DFT results

Calculations on Li₃SeCl (space group R3m, #160) with the Bethe-Salpeter equation (on r²SCAN's bands) yield an Eb^BSE (lowest singlet exciton) of 0.470 eV, an energy offset ΔE of the lowest optically bright exciton from the lowest singlet state of 0.000 meV, a splitting between the lowest singlet and the first non-dark singlet of 0.000 meV, a total oscillator strength f_tot of the first bright exciton of 1.83 per nm³, an oscillator strength f of the lowest-energy bright exciton, maximized over light polarization of 2.7 per nm³ and an energy of the lowest singlet exciton relative to the lowest triplet of 57.9 meV.
With the Bethe-Salpeter equation (on r²SCAN's bands), we obtain for PSCl (space group Cc, #9) an Eb^BSE (lowest singlet exciton) of 0.975 eV, an energy offset ΔE of the lowest optically bright exciton from the lowest singlet state of 19 meV, a total oscillator strength f_tot of the first bright exciton of 0.20 per nm³, an oscillator strength f of the lowest-energy bright exciton, maximized over light polarization of 0.6 per nm³ and an energy of the lowest singlet exciton relative to the lowest triplet of 561.0 meV.